Calculated properties

Pt2SiSnSr (P4/nmm) by MN15-L => calculated band gap 0.00 eV
BaCa2Zn2In2 (R-3m) by DFT-PBEsol => density of states within about 0.4 eV of the Fermi level 0.549 states/eV per atom
AsCdPSi (I2_12_12_1), m/n superlattice, m = 1, n = 1 by hybrid DFT (HSE06) => hole mass (harmonic mean over directions) 0.251 m_e
CuInPdZr (P4_2/mmc) by MACE-MPA-0 (machine-learned potential) => elastic constant C44 72.06 GPa, Poisson's ratio (Hill average) 0.332, longitudinal speed of sound in a polycrystal 4.582 km/s, transverse speed of sound in a polycrystal 2.298 km/s, elastic Debye temperature 295.1 K